Calculations on the (110) surface of IrSn4 [Ccce] (11.3 Å film) with WC (remark: doubtful: it includes the strain energy of another functional's geometry) yield a specific surface energy of 0.93 J/m².
Calculations on the (100) surface of ordered Sn0.5Ge0.5 [C2/m] (16.1 Å film) with r2SCAN+rVV10 (remark: doubtful: it includes the strain energy of another functional's geometry) yield a specific surface energy of 0.59 J/m².
With PET-OMat-S (machine-learned potential), we obtain for the (10-10) surface of ordered CsMg0.5Cd0.5Br3 [P-3m1] (13.1 Å film) a specific surface energy of 0.05 J/m².
Calculations on the (001) surface of ordered NiGe0.5Si0.5 [P2_1] (9.2 Å film) with DFT-PBE (remark: doubtful: it includes the strain energy of another functional's geometry) yield a specific surface energy of 0.75 J/m².
With r2SCAN+rVV10, we obtain for the (11-20) surface of RhCo [P-6m2] (8.0 Å film) (remark: doubtful: it includes the strain energy of another functional's geometry) a specific surface energy of 2.64 J/m².
Calculations on the (110) surface of rock-salt barium selenide [Fm-3m] (9.3 Å film) with DFT-r2SCAN yield a specific surface energy of 0.66 J/m².
Calculations on the (110) surface of Co [Fm-3m] (8.7 Å film) with DFT-r2SCAN (remark: doubtful: it includes the strain energy of another functional's geometry) yield a specific surface energy of 2.76 J/m². As measured, Co (Fm-3m) has a mean surface energy of 2.282 J/m² (high temperature, near melting point).
Calculations on the (010) surface of ordered In0.6Al0.4P0.2As0.8 [Cm] (8.4 Å film) with PET-OMat-S (machine-learned potential) yield a specific surface energy of 0.55 J/m².